Computed values

With DFT-PBEsol, we obtain for MgCrO2 [#166] (remark: not the ground state) a formation energy from the elements of -1.84 eV/atom.

With DFT-PBEsol, we obtain for La2NiZnSb4 [#115] a formation energy from the elements of -0.75 eV/atom.

Calculations on Hf2ZrO6 [#71] with DFT-r2SCAN (remark: doubtful: it includes the strain energy of another functional's geometry) yield a formation energy from the elements of -3.71 eV/atom.

Calculations on LaBiAl2O6 [#132] with AM05 (remark: doubtful: it includes the strain energy of another functional's geometry) yield a formation energy from the elements of -2.74 eV/atom.

With rev-vdW-DF2, we obtain for Sc2In2AlN5 [#160] (remark: doubtful: it includes the strain energy of another functional's geometry) a formation energy from the elements of -1.02 eV/atom.

Calculations on Ru3Cu [#187] with BLYP (remark: doubtful: it includes the strain energy of another functional's geometry) yield a formation energy from the elements of 0.17 eV/atom.

Calculations on Ti3NiO6 [#146] with DFT (LDA) (remark: doubtful: it includes the strain energy of another functional's geometry) yield a formation energy from the elements of -2.95 eV/atom.

With AM05, we obtain for CrSi [F-43m] a formation energy from the elements of 1.20 eV/atom. When CrSi (P213) is measured, the formation enthalpy is -13.1 kcal/mol (298 K).

With DFT (LDA), we obtain for Sn2GeSi [#25] a formation energy from the elements of 0.10 eV/atom.

Calculations on Li2V3GaO8 [#13] with PBE+U yield a formation energy from the elements of -2.45 eV/atom.

With SevenNet-0 (machine-learned potential), we obtain for Mn2IrNi [#12] a formation energy from the elements of -0.01 eV/atom.

With DFT-PBEsol, we obtain for GeSi3O8 [#65] a formation energy from the elements of -2.56 eV/atom.

Calculations on Pb2NbTaO6 [#123] with DFT-PBEsol yield a formation energy from the elements of -2.13 eV/atom.

With MACE-MPA-0 (machine-learned potential), we obtain for Li2NbTaO6 [R3] a formation energy from the elements of -2.73 eV/atom.

Calculations on Cs2RbMnO3 [#19] with PBE+U yield a formation energy from the elements of -1.61 eV/atom.

With SevenNet-0 (machine-learned potential), we obtain for CsKH6GeO6 [R3] a formation energy from the elements of -1.36 eV/atom.

Calculations on SnSi6Ge7 [#160] with DFT-PBEsol yield a formation energy from the elements of 0.05 eV/atom.

Calculations on SnGeSSe [#160] with DFT (LDA) yield a formation energy from the elements of -0.35 eV/atom.

With PET-OMat-S (machine-learned potential), we obtain for In2AsSb [R-3m] a formation energy from the elements of 0.00 eV/atom.

Calculations on alpha-HAlO2 with MACE-MPA-0+D3(BJ) (machine-learned potential) yield a formation energy from the elements of -2.53 eV/atom. Experiment gives HAlO2 (Pnma) a formation enthalpy of -1998.9 kJ/mol for Al2O3(H2O) (diaspore, 298 K).

Calculations on ZrMoSi4 [#3] with DFT-PBEsol yield a formation energy from the elements of -0.59 eV/atom.

Calculations on WTaS4 [#187] with SCAN (remark: doubtful: it includes the strain energy of another functional's geometry) yield a formation energy from the elements of -1.01 eV/atom.

With MACE-MPA-0+D3(BJ) (machine-learned potential), we obtain for GaAlO3 [#8] a formation energy from the elements of -2.65 eV/atom.

Calculations on Sn3Sb [Pmmm] with PET-OMat-S (machine-learned potential) (remark: doubtful) yield a formation energy from the elements of 0.05 eV/atom.